r²SCAN predicts that the (02-21) facet of Bi12CO20 (R3, #146) has a specific surface energy of 0.6 J/m2.
r²SCAN predicts that Al2Ca3Cu2NdO10 (P21, #4) has a modulus of rigidity of 59 GPa and a Young's modulus E of 155 GPa.